{"formula": "undercoordinated As with one dangling bond, two bonds to Ga and one to Al near the interface of Al2O3-capped, As-terminated GaAs(001)", "case": "in GaAs, 1.0 Å from the lower As-terminated GaAs(001)/Al2O3 interface (no. 2)", "xc": "HSE06", "remark": "one site in one model", "net spin magnetic moment in charge state -1 [μ_B]": 0.00, "nearest-neighbor distance of the As atom, to Ga, charge state -1 [Å]": 2.403, "IAO charge on the arsenic atom (q = -1) [e]": -0.37}